Computed values

Q: What does r²SCAN give for an O atom (bonded to 1 Ga and 2 Zn; 2.64 Å from the defect) at an O vacancy holding one H (charge -1; as H on metal; the missing O was bonded to 1 In and 2 Ga; nearest metals Ga at 1.6 Å, In at 2.1 Å, Ga at 2.5 Å, Zn at 3.4 Å and In at 3.5 Å) in reduced-density amorphous InGaZnO₄ (ρ = 5.53 g cm⁻³) (remark: such values missed their lab check; a learned potential made the glass; metals trap two of the electrons, and in HSE06 such forms are almost never as stable as charge +1; includes a lasting rearrangement of the glass)?
A: The nuclear quadrupole coupling constant C_Q of ¹⁷O is 5.46 MHz and the EFG asymmetry parameter η is 0.47.